How well do first-principles methods describe cubic CsFeF3?

Lattice constant a: calculated: r2SCAN meta-GGA 4.246 Å | lab: 4.283 Å (3C perovskite, X-ray diffraction)